First-principles data

Formula, Theory, Remark, Magnetic moment per atom [μB per atom]
α-cobalt(II) iodide, r2SCANh, in its own antiferromagnetic order, 0.0